compound, space group, system, method, result
Au₂Al₂Te₃Se, No. 5, -, r²SCAN+rVV10, E_f -0.35 eV per atom
MgNiGa2Cr2O8, C2, -, r²SCAN+U, largest atomic magnetic moment 2.43 μ_B; J_s 0.00 T; energy of the lowest non-ferromagnetic order relative to the ferromagnetic state -9 meV per magnetic atom
Mg₇CdTa₁₆O₄₈, No. 69, -, HSE06 hybrid DFT, mean atomic volume 11.5 Å^3/atom
Pd₆Si(310) surface, No. 63, -, r2SCAN meta-GGA, surface energy per unit area 1.53 J m⁻²
MgNbPt₂, No. 225, -, r2SCAN meta-GGA, magnetization M 0.00 μB/atom
Be₁₆Si₁₅CAs₃₂, No. 82, -, r²SCANh, mean atomic volume 18.5 Å^3/atom
Cs₃Hg₂MnCl₉, No. 166, -, HSE06 hybrid DFT, theoretical E_g^dir 2.27 eV; theoretical SOC-corrected band gap 2.20 eV
Mg₄ZnO₅, No. 12, -, "r²SCAN+U, scaled to measurement", r²SCAN+U emission energy E_em of Mn²⁺ 1.67 eV
ScAuAl, No. 190, -, r²SCAN+rVV10, mass density 8.17 g/cm³; energy above the convex hull of competing phases -92 meV/atom; atomization energy per atom 4.72 eV per atom; DOS at E_F 0.40 per eV per atom
CaCu₆Ge₂, No. 139, -, r²SCAN+rVV10, theoretical electronic band gap 0.00 eV
CaRh6Si4, P-6m2, -, r2SCAN meta-GGA, mean atomic volume 14.4 Å^3/atom
Ba2Pd3, Cmce, (010) surface, r2SCAN meta-GGA, surface energy per unit area 0.59 J m⁻²